First-principles data

formula, space group, system, functional, remark, workfunction [eV]
monoclinic PtTa₅ (100), C2/m, 4.8 Å film, r2SCAN+SOC, -, 3.65
Ga₆RhSr₂, -, "(10-10)-oriented slab, about 10 Å thick (on the ordered crystal's own axes), with Al for the outermost Ga", r²SCAN, -, 2.72
rhombohedral Ga₃Pt₃Mg (0001), R-3, 11.5 Å film, PBEsol, -, 3.84
monoclinic PtFe (100), C2/m, 8.6 Å film, vdW-DF2, -, 5.02
CrZn4, I4/m, "(110) surface, 12.6 Å film", r²SCAN, -, 4.12
Au4Si, C2221, "(100) surface, 11.7 Å film", LDA, -, 4.75
CrMoAs2, Pmc21, "(110) surface, 11.6 Å film", r²SCAN, doubtful, 4.96
MoW₂Nb, -, "(010)-oriented slab, about 9 Å thick (on the ordered crystal's own axes), with Co for the outermost Mo", HSE06, -, 4.39
orthorhombic InBa (010), Cmcm, 12.4 Å film, r²SCAN, -, 2.06
tetragonal Co₂FeCr (100), I-4m2, 6.9 Å film, r²SCAN, doubtful, 4.36
tetragonal ordered Ta₀.₈Nb₀.₂C (001), I4/m, 6.7 Å film, PBEsol, -, 3.59
Al2GeSe, I-42d, "(110) surface, 6.1 Å film", PBEsol, -, 4.93